monoclinic lithium pyroarsenate (C2/m) was studied in DFT-PBE, where its calculated energy band gap equals 3.77 eV.
Within r²SCAN+U, Ca4SnO6 (R-3c) is found to have a calculated energy band gap of 4.23 eV.